DFT results

## CaTiO3 (calcium titanium trioxide) (R-3, no. 148), (10-11) surface, 8.7 Å thin film
DFT-PBEsol results
surface energy: 0.98 J m⁻²

## (001) Pd2In surface (Pnma, no. 62), 8.2 Å thin film
DFT-r2SCAN results
surface energy: 1.32 J m⁻²

## (010) HgZn2SSe2 surface (Cm, no. 8), 8.0 Å thin film
SCAN+rVV10 results
remark: doubtful: it includes the strain energy of another functional's geometry
surface energy: 0.42 J m⁻²

## (110) Y4RuNi3 surface (P4/mmm, no. 123), 9.5 Å thin film
DFT-HSE06 results
remark: doubtful: it includes the strain energy of another functional's geometry
surface energy: 1.31 J m⁻²

## (010) Nb5Mo surface (Cmmm, no. 65), 20.5 Å thin film
DFT-r2SCAN results
remark: doubtful: it includes the strain energy of another functional's geometry
surface energy: 2.23 J m⁻²

## (010) MgCdS2 surface (Pmmn, no. 59), 15.9 Å thin film
DFT-HSE06 results
surface energy: 0.37 J m⁻²

## (001) Zr4NbC4 surface (I4/m, no. 87), 4.7 Å thin film
r²SCAN+SOC results
remark: doubtful: it includes the strain energy of another functional's geometry
surface energy: 1.76 J m⁻²

## (10-11) Mg2Rh3Ge2 surface (R-3m, no. 166), 7.2 Å thin film
PET-MAD-S 1.6 (machine-learned potential) results
surface energy: 1.60 J m⁻²

## (010) Y3Ru2Ge4 surface (C2/m, no. 12), 4.3 Å thin film
DFT-PBEsol results
surface energy: 1.60 J m⁻²

## (110) β′-TiNi2Al surface, 6.2 Å thin film
WC results
remark: doubtful: it includes the strain energy of another functional's geometry
surface energy: 2.00 J m⁻²

## (11-20) BaCaZn2Ge2 surface (P-3m1, no. 164), 8.7 Å thin film
DFT-r2SCAN results
remark: doubtful: it includes the strain energy of another functional's geometry
surface energy: 0.84 J m⁻²

## (11-20) WCo surface (R-3m, no. 166), 8.0 Å thin film
DFT (LDA) results
remark: doubtful: it includes the strain energy of another functional's geometry
surface energy: 2.84 J m⁻²

## U3Si (I4/mcm), (101) surface, 7.3 Å film
r²SCAN+SOC results
remark: doubtful: it includes the strain energy of another functional's geometry
surface energy: 1.86 J m⁻²

## SrCoZnP (P4/nmm), (101) surface, 10.6 Å film
DFT-PBEsol results
surface energy: 0.79 J m⁻²

## (001) TaRh2 surface (Cmcm, no. 63), 3.9 Å thin film
DFT-PBEsol results
surface energy: 2.84 J m⁻²

## (100) YbRu2Ge2 surface (I4/mmm, no. 139), 10.5 Å thin film
DFT-PBEsol results
surface energy: 1.96 J m⁻²

## (10-11) Mg2Pd3Sn3 surface (P63/mcm, no. 193), 10.9 Å thin film
DFT-r2SCAN results
surface energy: 0.74 J m⁻²

## (100) ScAlGe surface (C2/m, no. 12), 16.4 Å thin film
HSE12+SOC results
remark: doubtful: it includes the strain energy of another functional's geometry
surface energy: 1.02 J m⁻²

## (10-10) LaAg3Zn2 surface (P63/mmc, no. 194), 7.9 Å thin film
DFT-r2SCAN results
remark: doubtful: the cells may differ in a second way, such as a distortion that only some of them made, so their differences needn't come from the stated change
surface energy: 1.05 J m⁻²

## (100) Ir4Pt5 surface (I4/mmm, no. 139), 16.5 Å thin film
HSE03 results
remark: doubtful: it includes the strain energy of another functional's geometry
surface energy: 2.24 J m⁻²

## (11-20) AuCoO2 surface (R-3m, no. 166), 7.2 Å thin film
PET-OMat-S (machine-learned potential) results
surface energy: 1.03 J m⁻²

## Hf6Zn7 (R-3m), (10-11) surface, 4.4 Å film
vdW-DF2 results
remark: doubtful: it includes the strain energy of another functional's geometry
surface energy: 1.63 J m⁻²

## (101) CoPt surface (P4/nmm, no. 129), 10.0 Å thin film
DFT-PBEsol results
surface energy: 2.23 J m⁻²

## (100) Au4Cu3 surface (I4/mmm, no. 139), 4.4 Å thin film
r²SCAN+SOC results
remark: doubtful: it includes the strain energy of another functional's geometry
surface energy: 1.38 J m⁻²

## Sc2S3 (discandium trisulfide) (C2/c, no. 15), (010) surface, 5.4 Å thin film
SevenNet-0 (machine-learned potential) results
surface energy: 0.55 J m⁻²

## ZrTiZnGa (I-4m2), (100) surface, 8.3 Å film
HISS+SOC results
remark: doubtful: it includes the strain energy of another functional's geometry
surface energy: 1.84 J m⁻²

## (110) Ni4CuSn surface (C2/m, no. 12), 13.0 Å thin film
DFT-PBEsol results
surface energy: 2.14 J m⁻²

## (010) InSeO3F surface (P21/m, no. 11), 10.2 Å thin film
HSE03 results
remark: doubtful: it includes the strain energy of another functional's geometry
surface energy: 0.30 J m⁻²

## (100) Cd2Zn3S4Se surface (Imm2, no. 44), 5.9 Å thin film
DFT-r2SCAN results
surface energy: 0.50 J m⁻²

## (11-20) CoAu2AgIn surface (P3m1, no. 156), 4.3 Å thin film
DFT-r2SCAN results
remark: doubtful: the cells may differ in a second way, such as a distortion that only some of them made, so their differences needn't come from the stated change
surface energy: 0.79 J m⁻²

## (010) Ba2CaUO6 surface (P21/c, no. 14), 6.1 Å thin film
mBEEF results
remark: doubtful: it includes the strain energy of another functional's geometry
surface energy: 1.00 J m⁻²

## HgZn2S3 (Fdd2), (010) surface, 5.9 Å film
DFT-PBEsol results
surface energy: 0.41 J m⁻²